orthorhombic ZnAlNO (space group No. 29), (100) surface plane, thickness t = 8.2 Å
functional: PBEsol
electron affinity: 3.85 eV

orthorhombic GaAl3P2Sb2 (space group No. 38)
functional: r2SCAN
lattice constant a: 4.108 Å
lattice constant b: 8.211 Å
lattice constant c: 11.66 Å

Rb2Cu2HfTe4 (space group C222), Bi substituting for Te, 1 in 16
functional: r2SCAN
net spin moment of the cell: 1 μB
largest spin moment on one atom: 0.230 μB

rhombohedral Pt2AgCu4 (space group No. 160), (11-20) surface plane, thickness t = 4.0 Å
functional: r2SCAN
surface energy: 1.81 J/m²

YbNiGa (space group Pnma), (001) surface, 3.7 Å film
functional: SOGGA
density of states within about 0.2 eV of the Fermi level: 0.676 states/eV per atom

monoclinic AgHg2InSe3S (space group No. 8)
functional: PET-MAD-S 1.6 (machine-learned potential)
energy of formation: -0.39 eV per atom

Cu2Pd4AuSn (space group Amm2)
functional: BLYP
density of states within about 0.4 eV of the Fermi level: 0.348 states/eV per atom

tetragonal VCuAl (space group No. 107), neutral Va_V defect, 27 atoms per supercell, pure elements as reference
functional: PET-OMat-S (machine-learned potential)
defect formation energy: 1.72 eV

rhombohedral BaSrPtZn (space group No. 160), (11-20) surface plane, thickness t = 4.4 Å
functional: r2SCAN+SOC
density of states within about 0.2 eV of the Fermi level: 0.366 states/eV per atom

rhombohedral MgZn6S7 (space group No. 160), neutral Va_Zn defect (site 4 of 6), 42 atoms per supercell, pure elements as reference
functional: LDA
remark: doubtful: it includes the strain energy of another functional's geometry
defect formation energy: 4.36 eV

ZrTi3Se8, Al_Ti defect in a sheet, 1 in every 9 substituted
functional: LDA
work function: 5.85 eV

cubic TaNbW2 (space group No. 216)
functional: PBEsol
density of states within about 0.4 eV of the Fermi level: 0.705 states/eV per atom
shear modulus (Hill average): 84.82 GPa
Young's modulus (Hill average): 229.3 GPa
elastic constant C11: 403.1 GPa
elastic constant C12: 185.2 GPa
elastic constant C44: 71.69 GPa

Li3SbO4 (space group P2/c), (110) surface, 7.6 Å film
functional: HSE06
electron affinity: 2.39 eV

hexagonal Ni6CuIn5 (space group No. 187), Ga_In defect (site 2 of 4), 1 in every 15 substituted
functional: r2SCAN+rVV10
substitution energy: -0.35 eV

tetragonal Sc4ZrRh5 (space group No. 123), Nb_Zr defect, 1 in every 4 substituted
functional: MACE-MPA-0 (machine-learned potential)
substitution energy: 1.18 eV

tetragonal TiGaAl (space group No. 141), (001) surface plane, thickness t = 12.0 Å
functional: r2SCAN
surface energy: 1.75 J/m²

cubic GdCu4In (space group No. 216), Hf_Gd defect, 1 in every 4 substituted
functional: HSE12s
calculated gap between filled and empty levels: 0.000 eV

Mo2STe3 (space group Pm)
functional: r2SCAN+rVV10
volume: 24.3 Å³ per atom

rhombohedral In3Se (space group No. 166), (10-10) surface plane, thickness t = 6.8 Å
functional: PBEsol
surface energy: 0.36 J/m²

monoclinic La3Pd2Sn4 (space group No. 12), (010) surface plane, thickness t = 9.4 Å
functional: r2SCAN
density of states within about 0.2 eV of the Fermi level: 0.573 states/eV per atom

Pt2Ag (space group P-3m1), (11-20) surface, 12.4 Å film
functional: HSE06
remark: doubtful: it includes the strain energy of another functional's geometry
surface energy: 1.71 J/m²

tetragonal Ru4NiAl5 (space group No. 123)
functional: PBEsol
density of states within about 0.4 eV of the Fermi level: 0.623 states/eV per atom

BaCa2Ti2H14 (space group I4/mmm), neutral Ti vacancy, 38-atom cell, from the pure elements
functional: r2SCAN
defect formation energy: 5.24 eV

tetragonal Cs2CdGeTe4 (space group No. 121), (100) surface plane, thickness t = 13.5 Å
functional: HSE06
electron affinity: 3.72 eV